First-principles data

[DFT (PBEsol)] interstitial O in a stack of monoclinic HfO2(010) between W(110) electrodes with 5.6 more O per nm², 1.5 Å from the electrode's outer plane at interface 1, 9.4×10¹³ per cm² (remark: one site in one model; not checked against measurements): defect formation energy at the electrode Fermi level, referenced to O2 molecules = -4.00 eV
[DFT (r2SCAN)] O interstitial in a TiN(001)/amorphous HfO2/TiN(001) stack with 5.2 additional O per nm², 4.3 Å from the electrode's outer plane at interface 1, in the amorphous HfO2, 8.6×10¹³ per cm² (remark: one site in one model; includes a wider rearrangement of the stack; only one void was searched; not checked against measurements): defect formation energy at the electrode Fermi level, referenced to O2 molecules = -2.12 eV
[DFT (r2SCAN)] F interstitial in an electrode/dielectric/electrode stack of (010)-oriented monoclinic ZrO2 between TiN(001), 1.9 Å from the electrode's outer plane at interface 1, 9.2×10¹³ per cm² (remark: one site in one model; the defect moves or rebonds away from this site; not checked against measurements): defect formation energy at the electrode Fermi level, referenced to F2 molecules = -5.13 eV
[LAK] interstitial H in a TaN(001)/a-HfO2/TaN(001) stack, 7.7 Å from the electrode's outer plane at interface 1, in the amorphous HfO2, 8.0×10¹³ per cm² (remark: one site in one model; only one void was searched; not checked against measurements): defect formation energy at the electrode Fermi level, referenced to H2 molecules = 0.16 eV
[DFT (PBEsol)] interstitial H in an Mo(110)-electroded amorphous Al2O3 stack with an areal O excess of 6.2 nm⁻², 3.3 Å inside the electrode from interface 1, 8.9×10¹³ per cm² (remark: one site in one model; not checked against measurements): defect formation energy at the electrode Fermi level, referenced to H2 molecules = 0.23 eV
[DFT (PBEsol)] interstitial oxygen in a monoclinic HfO2(010) stack between Mo(110) electrodes, 3.4 Å inside the electrode from interface 1, 9.4×10¹³ per cm² (remark: one site in one model; not checked against measurements): defect formation energy at the electrode Fermi level, referenced to O2 molecules = -0.87 eV
[DFT (r2SCAN)] substitutional Si on the Ti site in the TiN(111)/orthorhombic Hf0.5Zr0.5O2/TiN(111) stack with 5.6 extra O atoms per nm², in the electrode's outer plane at interface 1, at a site bonded to 3 N + 3 O, 6.3×10¹³ per cm² (remark: one site in one model; not checked against measurements): E_form at the electrode E_F (vs. Si and hcp Ti) = 4.03 eV
[DFT (r2SCAN)] substitutional La at the Hf site in an amorphous HfO2 stack between Ti3AlC(001) electrodes, 9.3 Å from the electrode's outer plane at interface 1, in the amorphous HfO2, at a site bonded to 7 O, 7.2×10¹³ per cm² (remark: one site in one model; includes a wider rearrangement of the stack; far spins add noise; not checked against measurements): defect formation energy at the Fermi energy of the electrode relative to double-hcp lanthanum and hcp hafnium = 1.00 eV
[DFT (r2SCAN)] interstitial O in a W(001)/orthorhombic Hf0.5Zr0.5O2/W(001) stack, 1.9 Å from the electrode's outer plane at interface 1, 7.5×10¹³ per cm² (remark: one site in one model; not checked against measurements): defect formation energy at the electrode Fermi level, referenced to O2 molecules = -5.08 eV